{"formula": "calcium zinc oxide CaZnO2", "sg": "I41/amd", "xc": "HSE06@PBE", "calculated band gap [eV]": 4.18}
{"formula": "niobium molybdenum tin sulfide NbMoSn2S8", "sg": "Pmm2", "case": "(010) biaxial strain, ε = +2.25%", "xc": "optB88-vdW", "calculated band gap [eV]": 0.00}
{"formula": "strontium calcium titanium oxide SrCaTi2O6", "sg": "I-42m", "case": "-4.5% biaxial strain in (001), no Poisson relaxation", "xc": "PBE", "calculated band gap [eV]": 2.42}
{"formula": "PPb2S6Y", "sg": "Fm-3m", "case": "at the lattice parameters of ScPb2PS6", "xc": "PBE", "calculated band gap [eV]": 0.00}